Sr2ZnI6 in P-1 was studied in r2SCAN+rVV10, where its magnetic moment equals 0.00 μB per atom.
Within r²SCAN, BaGe2P2 in P42mc is found to have a magnetic moment of 0.00 μB per atom.
Within r²SCAN, TiCN2 in R-3m is found to have a volume of 10.5 Å³ per atom.
Co12Pd4N3 in I4/mmm (double counting: fixed, kelvin: 600) was studied in r2SCAN+DMFT at 600 K with a fixed double counting, where its magnetic ions' share of the states at the poorer edge of the gap by DMFT, taken as 0 if there is no gap or a wide band sets it equals 0.00 %.
Within rev-vdW-DF2, NO2 in C2221 is found to have a formation energy of -0.17 eV per atom.
Ti3Ru2Ir3Si2O20 in Cmm2 was studied in r2SCAN+U, where its shear modulus equals 125 GPa and its Young's modulus equals 326 GPa.
Within r²SCAN, Ti3MoN5 in P21/m (spin-paired calculation) is found to have a formation energy of -1.35 eV per atom.
Within r²SCAN, MoMn2Co3B3 in Pmma is found to have a calculated band gap of 0.00 eV.